Computed values

## Sc5Pt4Sn in P4/mmm
r2SCAN meta-GGA results
400–700 nm absorption cross section per volume of a sphere in water in the small-particle limit: 26 μm²/μm³
700–1350 nm absorption cross section per volume of a sphere in water in the small-particle limit: 5.7 μm²/μm³

## MgTl₂CsF₅ in Immm
HSE06 hybrid DFT results
theoretical bandgap: 4.78 eV

## Al₂CuPt₂CrTi₂ in P4̄m2
r2SCAN meta-GGA results
formation energy: -0.70 eV atom⁻¹

## IrCo₂Hf₃ in P4/mmm
r2SCAN meta-GGA results
real part of the dielectric constant at a wavelength of 633 nm: 6.8
imaginary part of the relative permittivity at 633 nm: 14

## PdRb₂I₂Cl₄ in I4/mmm
r2SCAN+rVV10 results
energy separation between the two highest valence bands: 0.00 eV

## Zn₃Cu₂Hf in P6/mmm
r2SCAN meta-GGA results
plasma frequency: 4.79 eV
rms band velocity at the Fermi level: 6.53 ×10⁵ m/s
product of resistivity and mean free path: 14.7 ×10⁻¹⁶ Ω m²
min. plasma freq.: 4.22 eV
maximum plasma frequency: 5.75 eV
ρλ product along the best axis: 10.8 ×10⁻¹⁶ Ω m²

## Y2OTe2 in Ibam
r2SCAN+rVV10 results
nearest-neighbour Y–O distance: 2.29 angstrom
nearest-neighbour Y–Te distance: 3.06 angstrom

## Ca3Nb4O12F2 in R-3m
r2SCAN shifted to the HSE06 gap results
n∞: 2.08
ε∞: 4.32
n(589 nm): 2.15
optical anisotropy Δn in the long-wavelength limit: 0.071
birefringence at a wavelength of 589 nm: 0.084
reciprocal dispersive power: 22

## C₆H₈O₄ in P1
r2SCAN+rVV10 results
theoretical smallest direct gap: 3.65 eV

## Pd₅Co₃ in P4/mmm
r2SCAN meta-GGA results
magnetic moment: 0.98 μB per atom

## cubic pyrochlore calcium pyroniobate
r2SCAN+SOC results
energy separation between the VBM and the split-off band: 0.022 eV
hole-band spin splitting: 0.00 meV
spin-splitting parameter α of the valence band: 0.00 eV Å
spin splitting of the conduction band: 0.00 meV
conduction-band spin-splitting coefficient α: 0.00 eV Å

## Er₂NdNa₃S₆ in C2/m
r2SCAN meta-GGA results
5d-projected electron count per Nd site in the occupied bands: 1.8
5d-projected electron count per Er site in the occupied bands: 1.8
3p-projected electron count per S site in the occupied bands: 4.9
sulfur 3p band centre (filled states only, valence band top at zero): -1.50 eV